With r2SCAN, we obtain for La₂Pt₃Al₄Si₂ (Cmmm) a bulk modulus of 120 GPa.
Calculations on C₇H₁₀O₅ (P1) with HSE06 yield a calculated least direct gap of 6.63 eV and a calculated band gap with spin-orbit coupling of 6.63 eV.
With HSE06, we obtain for Sr₂Cu₂TeSF₂ (P4mm) a calculated band gap of 2.27 eV.
With r2SCAN, we obtain for Co₅Si (Cmmm) a bulk modulus of 210 GPa.
Calculations on CsAuBr₆ (P1̄) with r²SCAN+rVV10 yield a mean electron effective mass of 1.30 electron masses.
Calculations on C10H9N3O3 (P-1) with r²SCAN+rVV10 yield a nearest neighbours (H–O) of 0.99 Å, a nearest neighbours (C–H) of 1.08 Å, a nearest neighbours (C–O) of 1.24 Å, a nearest neighbours (N–N) of 1.30 Å, a nearest neighbours (C–N) of 1.36 Å and a nearest neighbours (C–C) of 1.37 Å.
With r2SCAN, we obtain for K₄BaF₆ (R3̄c) a mean electron effective mass of 0.58 electron masses.
With r²SCAN+rVV10, we obtain for Ba₂PdPtBi₄ (Amm2) a colour CIELAB (L*) of 73, a colour CIELAB (a*) of 2, a colour CIELAB (b*) of 4 and a colour CIELAB (C*) of 4.
With r2SCAN, we obtain for Rh₂HfIn (P4/mmm) a mean Bader charge (Rh) of -1.11 e, a mean Bader charge (Hf) of 1.73 e and a mean Bader charge (In) of 0.49 e.
With r2SCAN, we obtain for Zr5Rh4Zn (P4/mmm) a field gradient Vzz (Zn) of 2.19 ×10²¹ V/m², a field gradient's asymmetry (Zn) of 0.00, a quadrupole coupling size (Zn) of 6.47 MHz and a highest NQR line (Zn) of 1.94 MHz.
Calculations on Rh₂Pt (P3̄m1) with r2SCAN yield a colour CIELAB (L*) of 92, a colour CIELAB (a*) of -1, a colour CIELAB (b*) of 3 and a colour CIELAB (C*) of 3.
With r²SCAN+rVV10, we obtain for C₁₇H₁₁MnN₅S₂ (C2/c) a quadrupole coupling size (S) of 33.4 MHz and a highest NQR line (S) of 16.7 MHz.
With HSE06, we obtain for RbTl₄Np₃O₁₂ (Im3̄m) a sizes of the largest moments within atomic spheres (Np) of 0.86 μB.
Calculations on CaCo(PO4)2 (C2/m) with r²SCAN+U yield a net magnetic moment of 0.25 μB per atom.
With r2SCAN, we obtain for SrNiGaGe₂ (I4̄m2) a colour CIELAB (L*) of 78, a colour CIELAB (a*) of 0.00, a colour CIELAB (b*) of 11 and a colour CIELAB (C*) of 11.
Calculations on MgTiAl2 (P4/mmm) with r2SCAN yield a states at the Fermi level of 0.26 per eV per atom.